DFT results

We ran HSE06 hybrid DFT on the (11-20) surface of TlCdInBr$_{6}$ (thallium cadmium indium bromide) [P312, no. 149] (7.0 Å film) and found that its mean distance to the nearest neighbour is 2.629 Å, its distance between the film's outermost nuclei is 6.356 Å and its shortest distance between two atoms is 2.504 Å.

When the (11-20) surface of SrRu$_{2}$O$_{6}$ (strontium ruthenium oxide) [P-31m, no. 162] (7.9 Å film) is calculated with r2SCAN meta-GGA, the mean distance to the nearest neighbour is 1.912 Å, the distance between the film's outermost nuclei is 7.296 Å and the shortest distance between two atoms is 1.713 Å.

When the (10-10) surface of intermetallic ZrRuAl [P-62m, no. 189] (14.7 Å film) is calculated with r2SCAN meta-GGA, the mean distance to the nearest neighbour is 2.603 Å, the distance between the film's outermost nuclei is 12.80 Å and the shortest distance between two atoms is 2.523 Å.

We ran r2SCAN meta-GGA on the (10-10) surface of intermetallic PdNi$_{2}$ [P-3m1, no. 164] (9.0 Å film) and found that its mean distance to the nearest neighbour is 2.457 Å, its distance between the film's outermost nuclei is 8.509 Å and its shortest distance between two atoms is 2.376 Å.

When the (110) surface of Nb$_{2}$V$_{2}$C$_{3}$ (niobium vanadium carbide) [C2/m, no. 12] (8.7 Å film) is calculated with r2SCAN meta-GGA, the mean distance to the nearest neighbour is 2.027 Å, the distance between the film's outermost nuclei is 7.792 Å and the shortest distance between two atoms is 1.957 Å.

We ran r2SCAN meta-GGA on the (010) surface of Sr3RuC4 [C2/m] (9.4 Å film) and found that its mean distance to the nearest neighbour is 1.877 Å, its distance between the film's outermost nuclei is 7.664 Å and its shortest distance between two atoms is 1.272 Å.

When the (010) surface of In$_{2}$GaAlS$_{6}$ (indium gallium aluminum sulfide) [C2/c, no. 15] (7.8 Å film) is calculated with HSE06 hybrid DFT, the mean distance to the nearest neighbour is 2.329 Å, the distance between the film's outermost nuclei is 5.479 Å and the shortest distance between two atoms is 2.253 Å.

We ran DFT (PBEsol) on the (100) surface of YFe$_{4}$Ge$_{2}$ (yttrium iron germanide) [P4$_{2}$/mnm, no. 136] (3.6 Å film) and found that its mean distance to the nearest neighbour is 2.301 Å, its distance between the film's outermost nuclei is 2.985 Å and its shortest distance between two atoms is 2.140 Å.

We ran r2SCAN meta-GGA on the (010) surface of intermetallic Rh$_{2}$Pd$_{13}$ [P-1, no. 2] (11.6 Å film) and found that its mean distance to the nearest neighbour is 2.701 Å, its distance between the film's outermost nuclei is 10.42 Å and its shortest distance between two atoms is 2.665 Å.

We ran HSE06 hybrid DFT on the (010) surface of CaP$_{4}$ (calcium phosphide) [P2$_{1}$/c, no. 14] (7.7 Å film) and found that its mean distance to the nearest neighbour is 2.260 Å, its distance between the film's outermost nuclei is 6.003 Å and its shortest distance between two atoms is 2.001 Å.

We ran DFT (PBEsol) on a (001) film of NiAu2Zn2 (about 11 Å thick (on the ordered crystal's own axes), with Mg for the outermost Zn) and found that its mean distance to the nearest neighbour is 2.573 Å, its height between the outermost atoms is 9.227 Å and its distance from a replaced site to the nearest atom of the rest of the film is 2.638 Å.

When the (001) surface of CdAs$_{2}$ (cadmium arsenide) [P4$_{1}$2$_{1}$2, no. 92] (15.5 Å film) is calculated with HSE06 hybrid DFT, the mean distance to the nearest neighbour is 2.483 Å, the distance between the film's outermost nuclei is 13.43 Å and the shortest distance between two atoms is 2.400 Å.

When the (100) surface of Ag2InGaTe4 [I-42m] (12.5 Å film) is calculated with HSE06 hybrid DFT, the mean distance to the nearest neighbour is 2.720 Å, the distance between the film's outermost nuclei is 12.33 Å and the shortest distance between two atoms is 2.640 Å.

We ran r2SCAN meta-GGA on the (11-20) surface of LiBC [P6$_{3}$/mmc, no. 194] (6.9 Å film) and found that its mean distance to the nearest neighbour is 1.728 Å, its distance between the film's outermost nuclei is 6.215 Å and its shortest distance between two atoms is 1.398 Å.

We ran HSE06 hybrid DFT on the (010) surface of ZrSnO4 [C2/c] (10.6 Å film) and found that its mean distance to the nearest neighbour is 1.996 Å, its distance between the film's outermost nuclei is 10.03 Å and its shortest distance between two atoms is 1.946 Å.

When the (11-20) surface of Ta$_{3}$NbC$_{2}$N$_{2}$ [P-6m2, no. 187] (7.4 Å film) is calculated with r2SCAN meta-GGA, the mean distance to the nearest neighbour is 2.123 Å, the distance between the film's outermost nuclei is 5.975 Å and the shortest distance between two atoms is 2.023 Å.

When the (110) surface of Sc4ZrRu5 [P4/mmm] (4.5 Å film) is calculated with r2SCAN meta-GGA, the mean distance to the nearest neighbour is 2.598 Å, the distance between the film's outermost nuclei is 2.566 Å and the shortest distance between two atoms is 2.442 Å.

When the (100) surface of FeBi$_{2}$F$_{8}$ (iron bismuth fluoride) [C2/m, no. 12] (9.3 Å film) is calculated with HSE06 hybrid DFT, the mean distance to the nearest neighbour is 2.067 Å, the distance between the film's outermost nuclei is 7.859 Å and the shortest distance between two atoms is 1.814 Å.

We ran DFT (PBEsol) on the (0001) surface of MgNi3 [P63/mmc] (4.1 Å film) and found that its mean distance to the nearest neighbour is 2.413 Å, its distance between the film's outermost nuclei is 2.888 Å and its shortest distance between two atoms is 2.339 Å.

We ran DFT (PBEsol) on the (110) surface of IrGe (iridium germanide) [Pnma, no. 62] (7.5 Å film) and found that its mean distance to the nearest neighbour is 2.407 Å, its distance between the film's outermost nuclei is 6.675 Å and its shortest distance between two atoms is 2.360 Å.

We ran HSE06 hybrid DFT on the (100) surface of LaBiO2Te [I4mm] (6.1 Å film) and found that its mean distance to the nearest neighbour is 2.437 Å, its distance between the film's outermost nuclei is 5.940 Å and its shortest distance between two atoms is 2.142 Å.

We ran r2SCAN meta-GGA on the (100) surface of SrScAs (strontium scandium arsenide) [P4/nmm, no. 129] (14.9 Å film) and found that its mean distance to the nearest neighbour is 2.892 Å, its distance between the film's outermost nuclei is 13.30 Å and its shortest distance between two atoms is 2.639 Å.

We ran r2SCAN meta-GGA on the (100) surface of La3IrPt2 [C2/m] (13.7 Å film) and found that its mean distance to the nearest neighbour is 2.867 Å, its distance between the film's outermost nuclei is 12.10 Å and its shortest distance between two atoms is 2.811 Å.

When the (100) surface of intermetallic Ba$_{8}$La [I4/mmm, no. 139] (12.6 Å film) is calculated with r2SCAN meta-GGA, the mean distance to the nearest neighbour is 4.154 Å, the distance between the film's outermost nuclei is 10.99 Å and the shortest distance between two atoms is 4.124 Å.

We ran r2SCAN meta-GGA on the (001) surface of Pt8In [I4/mmm] (3.9 Å film) and found that its mean distance to the nearest neighbour is 2.686 Å, its distance between the film's outermost nuclei is 3.037 Å and its shortest distance between two atoms is 2.649 Å.

When the (110) surface of NiVO4 [C2/m] (10.5 Å film) is calculated with DFT (PBEsol), the mean distance to the nearest neighbour is 1.762 Å, the distance between the film's outermost nuclei is 9.509 Å and the shortest distance between two atoms is 1.647 Å.

We ran r2SCAN+rVV10 on a sheet of MgNi3F8 [R-3m] (2 layers) and found that its mean distance to the nearest neighbour is 2.000 Å, its height between the outermost atoms is 6.107 Å and its mean spacing of the layers is 4.152 Å.

When the (110) surface of CdZnS$_{2}$ (cadmium zinc sulfide) [Pmn2$_{1}$, no. 31] (13.7 Å film) is calculated with HSE06 hybrid DFT, the mean distance to the nearest neighbour is 2.358 Å, the distance between the film's outermost nuclei is 12.00 Å and the shortest distance between two atoms is 2.217 Å.

When the (101) surface of intermetallic V$_{4}$W$_{3}$ [I4/mmm, no. 139] (9.1 Å film) is calculated with r2SCAN meta-GGA, the mean distance to the nearest neighbour is 2.544 Å, the distance between the film's outermost nuclei is 8.224 Å and the shortest distance between two atoms is 2.451 Å.

We ran HSE06 hybrid DFT on the (001) surface of Ba5Sb4 [Cmce] (18.0 Å film) and found that its mean distance to the nearest neighbour is 3.331 Å, its distance between the film's outermost nuclei is 16.18 Å and its shortest distance between two atoms is 2.855 Å.

We ran DFT (PBEsol) on the (101) surface of intermetallic Co$_{4}$NiAl$_{5}$ [P4/mmm, no. 123] (11.0 Å film) and found that its mean distance to the nearest neighbour is 2.419 Å, its distance between the film's outermost nuclei is 10.49 Å and its shortest distance between two atoms is 2.377 Å.

When the (111) surface of Hf$_{6}$Al$_{2}$N (hafnium aluminum nitride) [Fm-3m, no. 225] (15.0 Å film) is calculated with r2SCAN meta-GGA, the mean distance to the nearest neighbour is 2.405 Å, the distance between the film's outermost nuclei is 12.65 Å and the shortest distance between two atoms is 2.176 Å.